Calculated properties

Crystal & Space group & Theory & Result \\
\hline
ordered In$_{0.75}$Al$_{0.25}$N & Cm, no. 8 & HSE06@PBE & calculated E$_{g}$ 1.37 eV \\
Cu3Au-type Cu$_{3}$Pt & - & DFT-PBE & ν$_{H}$ 0.353; longitudinal wave speed c$_{L}$ in a polycrystal 4.387 km/s; S-wave velocity of the polycrystalline material 2.092 km/s; Debye temperature derived from elastic moduli 297.5 K \\